Calculated properties

[DFT-r2SCAN] S substituting for Al at the metastable form of the coincidence interface of RuAl(110) with O-terminated α-quartz SiO2(0001), one solute atom per 1.26 nm², matched at 10:6 surface cells, rotated by 0°, SiO2 strained by 1.1% and -1% (remark: not checked against measurements; an idealized interface, with no sites tried inside the SiO2; the partner has distorted; the clean interface may be only metastable; may not be fully relaxed; the host has moments that may be an artifact; the interface was relaxed in a higher electronic state; the conductor would break within itself first; the fracture surfaces are metastable; the bare oxygen-rich face may have a lower form): substitutional-solute segregation energy to the RuAl fracture surface from bulk RuAl (negative for favorable segregation) = -2.67 eV
[DFT-r2SCAN] Si substituting for Ru at the coincidence interface of RuAl(110) with Ta-terminated WC-type TaN(0001), one solute atom per 1.51 nm², matched at 6:10 surface cells, rotated by 24.7°, TaN strained by 1.6% and -0.5% (remark: not checked against measurements; an idealized interface, with no sites tried inside the TaN; a lower, rearranged form isn't counted; the host has moments that may be an artifact; the conductor would break within itself first): surface segregation energy from a substitutional site in bulk RuAl to the TaN fracture surface (negative if favorable) = -0.71 eV
[DFT-r2SCAN] S-for-Ru substitution at the coincidence-type interphase boundary between (110)-oriented RuAl and (0001)-oriented Ti, one solute atom per 1.26 nm², with Ti strained -2.2% and -4.2% to fit a 10:18 surface-cell match at 5.3° rotation (remark: not checked against measurements; an idealized interface, with no sites tried inside the Ti; the conductor would break within itself first): free-surface segregation energy from a substitutional site in bulk RuAl (negative if bound) (solute on the Ti fracture surface) = -4.58 eV